Computed values

1. tetragonal sodium platinum silicide NaPt₄Si₄ (I422), (110)-oriented surface: DFT (r2SCAN) surface formation energy 1.14 J m⁻²
2. trigonal lithium strontium palladium arsenide LiSrPd₂As₂ (P3̄m1), (011̄2)-oriented surface: DFT (r2SCAN) surface formation energy 0.66 J m⁻²